Calculated properties

## reaction Ru(tmm)(CO)3* → Ru(CH2C(CH)CH2)(CO)3* + H* on Ru(0001) precovered with 3.1 tmm per nm², 1.59 nm² cell, tmm: trimethylenemethane
RPBE//rev-vdW-DF2 results
apparent activation energy relative to the gas-phase reactant: 3.89 eV

## the reaction AlH3(N(CH3)3)* → AlH2(N(CH3)3)* + H* on Ir(111) precovered with 11.6 F per nm², 1.03 nm² cell
optB88-vdW//rev-vdW-DF2 results
remark: the same calculation in rev-vdW-DF2 missed its lab check on clean surfaces' barriers; the saddle has no imaginary mode on a rigid slab
apparent activation energy relative to the gas-phase reactant: -6.47 eV

## loss of one H atom from adsorbed HCOOH to the Rh(111) surface, leaving HCOO* and H*, at a CO precoverage of 6.0 per nm², 1.01 nm² of surface per periodic cell
optB88-vdW//rev-vdW-DF2 results
remark: the same calculation in rev-vdW-DF2 missed its lab check on clean surfaces' barriers; any barrier to entering the layer is left out
apparent activation energy relative to the gas-phase reactant: -0.45 eV

## the reaction Si2H6* → SiH3SiH2* + H* on Mo(110) precovered with 10.7 F per nm², 1.12 nm² cell
rev-vdW-DF2 results
remark: this method missed its lab check on clean surfaces' barriers; the layer has a lower arrangement that the search missed; any barrier to entering the layer is left out
apparent activation energy relative to the gas-phase reactant: -0.54 eV

## elementary step SiCl3F* → SiCl2F* + Cl* on the Si-terminated (011) surface of MnP-type RhSi (axes b < a < c)
RPBE//rev-vdW-DF2 results
remark: further bonds break past the saddle
apparent activation energy relative to the gas-phase reactant: 1.36 eV

## the reaction cyclo[CH2CH2CH2CH2CH2]* → cyclo[CH2CH2CH2CH2CH]* + H* on Al-terminated RuAl(100)
RPBE//rev-vdW-DF2 results
apparent activation energy relative to the gas-phase reactant: 1.71 eV

## reaction Zn(C2H5)(dmap)* → Zn(C2H5)* + dmap* on Cu(111), dmap: 1-dimethylamino-2-propoxide
RPBE//rev-vdW-DF2 results
remark: DFT didn't follow the whole path
apparent activation energy relative to the gas-phase reactant: 0.46 eV

## the reaction SiH3Br* → SiH3* + Br* on Si-terminated C54-TiSi2(111) precovered with 17.6 Si per nm², 1.36 nm² cell
r²SCAN+rVV10//rev-vdW-DF2 results
remark: the same calculation in rev-vdW-DF2 missed its lab check on clean surfaces' barriers; the layer has a lower arrangement that the search missed; the surface itself rearranges; counts from the reactant's rearranged layer; the search may have missed a lower arrangement of the layer
apparent activation energy relative to the gas-phase reactant: -0.14 eV

## surface reaction MoO2Cl2_ad → MoOCl2_ad + O_ad on Si-terminated MoSi2(112) (tetragonal phase) in the presence of 7.3 coadsorbed H per nm², 1.24 nm² of surface per periodic cell
RPBE//rev-vdW-DF2 results
remark: the surface itself rearranges; the layer rearranges into a higher form than its reference, and a lower one may exist
apparent activation energy relative to the gas-phase reactant: -0.32 eV

## SiCl2F2* dissociation to SiClF2* + Cl* on Si-terminated IrSi(011) (cell axes ordered b < a < c)
RPBE//rev-vdW-DF2 results
apparent activation energy relative to the gas-phase reactant: 1.21 eV

## loss of one Cl atom from adsorbed SiBr3Cl to the surface, forming SiBr3* and Cl*, on Si-terminated TaSi2(10-12)
RPBE//rev-vdW-DF2 results
remark: only an estimate, as no saddle converged
apparent activation energy relative to the gas-phase reactant: 1.26 eV

## conversion of the adsorbed amidinate complex Al(Me-amd)I2 to surface-bound Al(Me-amd)I and I species on Al3Sc(111) terminated by a mixed aluminum–scandium layer, Me-amd: N,N'-dimethylacetamidinate
optB88-vdW//rev-vdW-DF2 results
remark: the same calculation in rev-vdW-DF2 missed its lab check
apparent activation energy relative to the gas-phase reactant: -2.06 eV

## process Al(Me-amd)(CH3)2_ad → Al(Me-amd)(CH3)_ad + CH3_ad on the Al/Co-terminated CoAl(110) slab, Me-amd: N,N'-dimethylacetamidinate
optB88-vdW//rev-vdW-DF2 results
remark: the same calculation in rev-vdW-DF2 missed its lab check
apparent activation energy relative to the gas-phase reactant: -1.61 eV

## loss of one H atom from adsorbed CH3CH2CH3 to the surface, forming CH3CH2CH2* and H*, on Si-terminated CoSi2(111)
RPBE//rev-vdW-DF2 results
apparent activation energy relative to the gas-phase reactant: 1.59 eV

## reaction AlH3(N(CH3)3)* → AlH3* + N(CH3)3* on Al/Ni-terminated NiAl(110) precovered with 8.5 CO per nm², 0.94 nm² of surface per periodic cell
RPBE//rev-vdW-DF2 results
remark: only an estimate, as no saddle converged
apparent activation energy relative to the gas-phase reactant: 1.45 eV

## the reaction Ta(CH3)3Cl2* → Ta(CH3)2Cl2* + CH3* on Al-terminated Al3Ta(110)
RPBE//rev-vdW-DF2 results
remark: DFT didn't follow the whole path
apparent activation energy relative to the gas-phase reactant: 1.06 eV

## reaction Cu(iPr-amd)* → Cu(CH3CH(CH2)NC(CH3)NCH(CH3)CH3)* + H* on Al-terminated θ-CuAl2(001) precovered with 21.9 Cu per nm², 1.83 nm² cell, iPr-amd: N,N'-diisopropylacetamidinate
RPBE//rev-vdW-DF2 results
remark: the surface itself rearranges; counts from the reactant's rearranged layer; the top may be too high, as its layer is in a higher form than the reactant's; the layer is metastable
apparent activation energy relative to the gas-phase reactant: -0.78 eV

## the reaction Al(CH3)2Cl* → Al(CH3)2* + Cl* on Al-terminated γ-TiAl(110) precovered with 8.8 Cl per nm², 1.37 nm² cell
RPBE//rev-vdW-DF2 results
remark: the barrier may be far too high, as the path may not begin at the reactant's lowest pose; the surface itself rearranges; counts from the reactant's rearranged layer; the search may have missed a lower arrangement of the layer; may include a further rebuilding of the surface; the layer is metastable; getting through the layer probably has a higher barrier
apparent activation energy relative to the gas-phase reactant: 2.78 eV

## cleavage of a bond to I in SiI3N(C(CH3)(NCH3))(CH3)* forming SiI2N(C(CH3)(NCH3))(CH3)* and I* on CoSi(100) terminated by a mixed Co/Si layer
optB88-vdW//rev-vdW-DF2 results
remark: the same calculation in rev-vdW-DF2 missed its lab check; the saddle is mainly another motion than the bond's breaking; the top lies below the separated reactants or products
apparent activation energy relative to the gas-phase reactant: -2.04 eV